Simulation summary

The reaction H(g) → H(surface) on H/Si(111), coverage 2.6 H nm⁻², adsorbed on the clean 2×2 adatom/rest-atom reconstruction (1.53 nm^2 surface supercell) was studied in r2SCAN+rVV10 (remark: this method missed its lab check on metals; a rebuilt layer, which a real surface needn't reach), where its mean differential reaction energy over the range from zero to this coverage equals -3.38 eV.
Within rev-vdW-DF2//r2SCAN+rVV10, the reaction NH2(surface) + 1/2 Cl2(g) → Cl(surface) + 1/2 N2(g) + H2(g) on β-Si$_{3}$N$_{4}$(0001) carrying NH$_{2}$ at 6.0 per nm² and NH at 6.0 per nm², with 4.0 NH$_{2}$ per nm² converted to Cl (1.50 nm^2 surface supercell) (remark: not checked against measurements) is found to have a mean differential reaction energy over the range from zero to this coverage of -0.42 eV.
The reaction O(surface) + 1/2 S2(g) → S(surface) + 1/2 O2(g) on S-substituted monoclinic HfO$_{2}$($\bar{1}$11) (1.5 O/nm² replaced, initially bare surface) (1.31 nm^2 surface supercell) was studied in rev-vdW-DF2//r2SCAN+rVV10 (remark: not checked against measurements), where its mean differential reaction energy over the range from zero to this coverage equals 1.38 eV.
The reaction O(g) → O(surface) on O-covered Cu(111) at a coverage of 4.6 O atoms/nm², starting from the clean surface (0.66 nm^2 surface supercell) was studied in RPBE//r2SCAN+rVV10 (remark: r2SCAN+rVV10 missed its lab check), where its mean differential reaction energy over the range from zero to this coverage equals -4.07 eV.